Simulation summary

CaMgSi (Pnma), (010) surface, 11.0 Å film by DFT (PBE) (remark: doubtful: it includes the strain energy of another functional's geometry) => surface formation energy 1.08 J m⁻²
(010)-oriented alpha-HGaO2 surface (Pnma, #62), thickness t = 6.0 Å by DFT (PBE) (remark: doubtful: it includes the strain energy of another functional's geometry) => surface formation energy 1.15 J m⁻²
VMoPt4 (C2/m), (100) surface, 16.8 Å film by DFT (PBE) => surface formation energy 2.26 J m⁻²
(11-20)-oriented Si9C surface (R3m, #160), thickness t = 3.7 Å by DFT (PBEsol) => surface formation energy 0.93 J m⁻²
Ni2Si (Pnma), (100) surface, 5.0 Å film by r2SCAN meta-GGA (remark: doubtful: it includes the strain energy of another functional's geometry) => surface formation energy 1.93 J m⁻²
PtPdSi2 (Pmc21), (010) surface, 6.1 Å film by DFT (PBE) => surface formation energy 1.84 J m⁻²
LuNbO4 (lutetium niobate) (P21, #4), (001) surface, thickness t = 10.7 Å by DFT (PBE) => surface formation energy 1.71 J m⁻²
(10-10)-oriented wurtzite zinc oxide surface (P63mc, #186), thickness t = 8.5 Å by DFT (PBEsol) (remark: doubtful: it includes the strain energy of another functional's geometry) => surface formation energy 0.93 J m⁻²
(001)-oriented alpha-tantalum surface, thickness t = 11.5 Å by DFT (PBE) (remark: doubtful: it includes the strain energy of another functional's geometry) => surface formation energy 2.59 J m⁻² [experimental value: Ta (Im-3m): mean surface energy 2.5 J/m² (solid-vapor, at the melting point)]
rock-salt HfN (Fm-3m), (001) surface, 11.4 Å film by r2SCAN meta-GGA (remark: doubtful: it includes the strain energy of another functional's geometry) => surface formation energy 1.64 J m⁻²
TiS2 (I-42d), (110) surface, 7.6 Å film by PET-OMat-S (machine-learned potential) (remark: doubtful: the cells may differ in a second way, such as a distortion that only some of them made, so their differences needn't come from the stated change) => surface formation energy -0.08 J m⁻²
(110)-oriented inverse Heusler RuMn2Si surface (F-43m, #216), thickness t = 8.1 Å by r2SCAN meta-GGA (remark: doubtful: it includes the strain energy of another functional's geometry) => surface formation energy 2.49 J m⁻²
NaHS (P21/m), (100) surface, 11.3 Å film by DFT (PBEsol) => surface formation energy 0.27 J m⁻²
SiO2 (silica) (Cc, #9), (010) surface, thickness t = 8.7 Å by DFT (PBEsol) => surface formation energy 1.83 J m⁻² [experimental value: SiO2 (amorphous): mean surface energy 0.27 J/m² (surface enthalpy)]
TiO2 (Pnma), (001) surface, 13.5 Å film by PET-MAD-S 1.6 (machine-learned potential) => surface formation energy 0.84 J m⁻² [experimental value: TiO2 (rutile, P42/mnm): mean surface energy 2.2 J/m² (anhydrous surface)]
(010)-oriented ordered Hf0.5Zr0.5O2 surface (Pc, #7), thickness t = 15.1 Å by SevenNet-0 (machine-learned potential) => surface formation energy 1.49 J m⁻²
AgAl3 intermetallic (C2/m, #12), (010) surface, thickness t = 4.4 Å by DFT (PBE) => surface formation energy 0.89 J m⁻²
barium calcium sulfide (BaCa2S3) (P-3m1, #164), (11-20) surface, thickness t = 4.1 Å by PBE+D4 (remark: doubtful: it includes the strain energy of another functional's geometry) => surface formation energy 0.70 J m⁻²
indium gallium aluminum phosphide (In2Ga2AlP5) (Cm, #8), (010) surface, thickness t = 7.9 Å by r2SCAN meta-GGA => surface formation energy 0.81 J m⁻²
cuprite (cuprous oxide), (111) surface, thickness t = 7.5 Å by MACE-MPA-0 (machine-learned potential) => surface formation energy 0.79 J m⁻²
ruthenium cobalt silicide (RuCoSi2) (P4/mmm, #123), (110) surface, thickness t = 6.1 Å by SevenNet-0 (machine-learned potential) => surface formation energy 0.80 J m⁻²
(001)-oriented rock-salt potassium chloride surface, thickness t = 12.5 Å by DFT (PBE) (remark: doubtful: it includes the strain energy of another functional's geometry) => surface formation energy 0.10 J m⁻² [experimental value: surface energy 0.11 J/m² (single crystal, (001) face, 298 K, in air, cleavage)]
NiB (nickel monoboride) (Cmcm, #63), (100) surface, thickness t = 7.2 Å by DFT (PBEsol) => surface formation energy 2.67 J m⁻²
(010)-oriented ordered W0.6Mo0.4 surface (Fmmm, #69), thickness t = 6.7 Å by PET-OMat-S (machine-learned potential) => surface formation energy 3.07 J m⁻²